First-principles data

| Compound | Symmetry | Theory | Weak moment per magnetic atom [μB] | Canting angle [°] |
|---|---|---|---|---|
| orthorhombic Mo1 O3 Y1 | Pnma | r2SCAN+U with spin-orbit coupling | 0.105 | 2.13 |